Calculated properties

Sr2AgAuNi2Si4 (No. 21)
functional: DFT (PBEsol)
K0: 100 GPa

SrBeSbH (P3m1)
functional: GW (G₀W₀@r²SCAN)
calculated energy band gap: 2.24 eV

BeMgZn2S4 (No. 111), -1.5% biaxial strain in (100), no Poisson relaxation
functional: PET-OMat-S (machine-learned potential)
strain-induced change in total energy: 4.274 meV per atom
avg. in-plane stress (+ = tension): -2.438 GPa

HfZr3Ge2N2 (No. 156), cell parameters taken from HfZr3Sn2N2
functional: DFT (r2SCAN)
nearest-neighbor distance averaged over all atoms: 2.476 angstrom
avg. NN distance at the Ge site (12 neighbors): 3.153 angstrom